DFT results

[PBEsol] L12 FePt3 (Pm-3m) (remark: not the ground state; doubtful): net magnetic moment = 1.03 μB per atom [experimental value: FePt3 (disordered, Fm-3m): saturation moment per atom = 1 μB (disordered by plastic deformation, 24.9 at.% Fe)]